With HSE06, we obtain for InAl₁₅As₁₆S₄₈ in Cm, monoclinic a calculated electronic band gap of 1.83 eV.
With r2SCAN, we obtain for Mg₃Pd₃Zn₂ (011) in Immm, orthorhombic a surface energy σ of 1.26 J/m^2.